When solid Cr(tBu-amd)2(C4H6N3) (C4H6N3 has SMILES Cc1n[n-]c(C)n1) (crystalline molecular solid, C2/c symmetry, primitive-cell Z = 2) is calculated with rev-vdW-DF2, the average Cr–N bond length is 2.045 Å, the shortest N···H contact between neighbouring molecules is 2.59 Å, the shortest C···H contact between neighbouring molecules is 2.77 Å and the min. intermol. H-H dist. is 2.21 Å.